Computed values

crystal, symmetry, system, theory, remark, "distance from the Sn atom to its nearest neighbour, O (charge +3) [Å]", displacement of the Sn atom from the lattice site (charge +3) [Å]
ferroelectric LiNbO3, R3c, Sn on Nb's site, r2SCAN, this charge state isn't settled, 1.96, 0.37